Simulation summary

Formula; Case; Functional; Remark; Result
S-site-doped 2H-WS2 (P63/mmc) with an atomic ratio Br/(S + Br) of 2.08% (7.7×10²⁰ cm⁻³); layered bulk, periodic dopants (q = 0), undoped r2SCAN+rVV10 cell, w/o SOC; TASK on r2SCAN+rVV10 geometries; "not checked against measurements; its carriers are neither clearly free nor bound"; "VBM shift upon doping, with host-core alignment -0.029 eV; spectral weight retained by the valence band edge 99 %; bromine character of the valence band edge 0.2 %; valence-band-edge spin splitting ΔE_v (minority − majority) 0.021 eV"
Ge (Fd-3m) with As on 1.56% of the Ge sites (6.8×10²⁰ cm⁻³); periodic array of neutral dopants, at the undoped r2SCAN lattice, no spin-orbit coupling, conduction band edge taken at L; HSE06 on r2SCAN geometries; not checked against measurements; "VBM shift upon doping, with host-core alignment -0.064 eV; spectral weight retained by the valence band edge 99 %; arsenic character of the valence band edge 1.3 %; ΔE_C on doping (host-core aligned) -0.107 eV; conduction-band-edge spectral weight after doping 97 %; As character of the CBM 1.9 %"